{"compound": "Sn2Si3C2Ge3", "space_group": "R3m, rhombohedral", "method": "r2SCAN", "V/N [Å^3/atom]": 19.2}
{"compound": "Mn3Ge", "space_group": "Pm-3m, cubic", "system": "Si_Ge, x_Si = 12.5%", "method": "PBEsol", "a-axis lattice constant [Å]": 3.588, "mean dopant–neighbour distance over the 12 closest atoms [Å]": 2.515, "change in average atomic volume [%]": -0.486}